Computed values

Calculations on C₃In₃Lu (P6₃/mmc, no. 194) with r2SCAN meta-GGA yield a mean electron effective mass of 0.08 electron masses.
Calculations on SbNO (I212121) (-1.5% uniaxial strain along [001]) with HSE06 hybrid DFT yield a mean electron effective mass of 0.46 electron masses.
Calculations on AlGaTe₂ (Cm, no. 8) (under biaxial strain of -1.5% in the (001) plane) with DFT-LDA (remark: doubtful) yield a mean electron effective mass of 0.26 electron masses.
With BEEF-vdW, we obtain for KBe4As3 (P4/mmm) a mean electron effective mass of 0.42 electron masses.